| crystal | space group | method | refractive index extrapolated to infinite wavelength | electronic part of the relative permittivity (ε_el) | n(589 nm) | static electronic birefringence | birefringence at a wavelength of 589 nm | energy at which direct absorption first reaches 1 per micrometre [eV] |
|---|---|---|---|---|---|---|---|---|
| hexagonal Sr3AsP2 | P-62m, hexagonal | r²SCAN+rVV10 shifted to the HSE06 gap | 2.64 | 6.95 | 3.16 | 0.520 | 1.067 | 1.92 |